DFT results

With SevenNet-0 (machine-learned potential), we obtain for PbSrZrSnO₆ (#123) a formation energy of -2.3 eV per atom.
Calculations on Ge₃Hf₃N₈ (#174) with DFT-LDA (remark: doubtful: it includes the strain energy of another functional's geometry) yield a formation energy of -1.1 eV per atom.
With GGA-PBEsol, we obtain for MnRuPtNi₅ (#71) a formation energy of 0.0 eV per atom.
Calculations on BeCd₄Zn₃S₈ (#6) with MACE-MPA-0+D3(BJ) (machine-learned potential) yield a formation energy of -0.8 eV per atom.
With r²SCAN, we obtain for alpha-quartz SiO2 (P3121) a formation energy of -3.1 eV per atom. When it is measured, the formation enthalpy is -910.94 kJ/mol (alpha, 298 K).
Calculations on Rb4HCl3 (I4/mmm) with MS2 (remark: doubtful: it includes the strain energy of another functional's geometry) yield a formation energy of -1.6 eV per atom.
With GGA-PBE, we obtain for Pt₄GeSi (#187) a formation energy of -0.3 eV per atom.
With GGA-PBEsol, we obtain for WCrO₄ (#113) a formation energy of -2.1 eV per atom.
Calculations on InGa2AlSb4 (R3m) with r²SCAN yield a formation energy of -0.2 eV per atom.
Calculations on niobium disulfide (#164) with PBE+D3(BJ) yield a formation energy of -1.2 eV per atom. Experimentally, NbS2 (phase not stated) has a formation enthalpy of -356 kJ/mol, or -1.23 eV/atom (298.15 K).
With PBE+D3, we obtain for Bi-2212 (Bi₂Sr₂CaCu₂O₈) (#139) (remark: doubtful: it includes the strain energy of another functional's geometry) a formation energy of -1.7 eV per atom.
With GGA-PBE, we obtain for AuNiSn₂ (#156) a formation energy of -0.2 eV per atom.
Calculations on InGaAlN₃ (#156) with SCAN (remark: doubtful: it includes the strain energy of another functional's geometry) yield a formation energy of -0.7 eV per atom.
Calculations on WMo₂VS₈ (#25) with GGA-PBEsol (remark: doubtful: it includes the strain energy of another functional's geometry) yield a formation energy of -1.0 eV per atom.
With PET-OMAD-S (machine-learned potential), we obtain for ZrMoN₂ (#166) a formation energy of -1.1 eV per atom.
Calculations on Ga5Al3P3As5 (P3m1) with PET-OMAD-S (machine-learned potential) yield a formation energy of -0.4 eV per atom.
Calculations on Pb2ZrTiO6 (Amm2) with GGA-PBE yield a formation energy of -2.4 eV per atom.
Calculations on VZr₂N₃ (#139) with MACE-MPA-0 (machine-learned potential) yield a formation energy of -1.5 eV per atom.
Calculations on Mg2GeSiO6 (R3) with RPBE (remark: doubtful: it includes the strain energy of another functional's geometry) yield a formation energy of -2.2 eV per atom.
Calculations on SnCd₂S₃ (#139) with DFT-LDA yield a formation energy of -0.7 eV per atom.
Calculations on ScInN2 (P3m1) with GGA-PBE yield a formation energy of -0.8 eV per atom.
Calculations on TaNiSi (#216) with PET-OMat-S (machine-learned potential) yield a formation energy of -0.3 eV per atom.
Calculations on BiNbO4 (Cmmm) with GGA-PBEsol yield a formation energy of -2.1 eV per atom.
With DFT-LDA, we obtain for Fe3MnPt3Ni5 (Pmmm) (remark: doubtful: it includes the strain energy of another functional's geometry) a formation energy of -0.1 eV per atom.